DFT results

Calculations on ScAl$_{3}$ in Pm-3m, #221 (L1_2, 4 GPa constant pressure, tensile load along [111], other stress components relaxed, stress and strain referenced to the state under pressure) with r²SCAN yield a distance between the Al-Al neighbours that the load stretches most (at 12.5% tensile strain) of 3.080 Å and a distance between the Al-Al neighbours that the load stretches most (at 15% tensile strain) of 3.128 Å.
With rev-vdW-DF2, we obtain for the reaction Al(N(CH3)2)I2* → AlI2* + N(CH3)2* on Al/Cu-terminated η2-CuAl(001) (axes b < c < a) (remark: this method puts whole depositions too far uphill) a reaction energy (each species adsorbed separately) of 0.45 eV.